Simulation summary

The (110) face of PdCrTiO6 (P42nm) was studied in r²SCAN+U, where its adsorption energy of H on an anion equals -2.07 eV.
Within r²SCAN, the (01-12) face of Ba4TiRu3O12 (R-3m) is found to have an adsorption energy of H on an anion of -0.69 eV.